- triclinic SnAu2F8 (P-1): r2SCAN+D3(BJ)-ATM (remark: doubtful) hole conductivity effective mass (directional harmonic mean) 5.891 m₀
- monoclinic ordered Cd0.8Zn0.2Se0.2Te0.8 (Cm), neutral Te vacancy defect (site 2 of 4), 30-atom host supercell: SCAN+rVV10 calculated widest band gap in the vicinity of the Fermi level 1.403 eV, calculated occupied-unoccupied gap 1.403 eV
- RuIn2 (P4/mmm), neutral In interstitial, 24-atom cell: r²SCAN maximum host-atom displacement 0.222 Å
- tetragonal Co2HfSi2 (I4/mmm), substitutional Fe on the Si site, substituted fraction x = 1/10: r²SCAN electronic density of states near the Fermi level (within about 0.4 eV) 0.537 states/eV per atom